First-principles data

Formula, Symmetry, Functional, V/N [Å3/atom]
Co₄N₃, "I4/mmm, #139", SevenNet-l3i5 (machine-learned potential), 9
CrPt₂, "Cmcm, #63", PBEsol, 14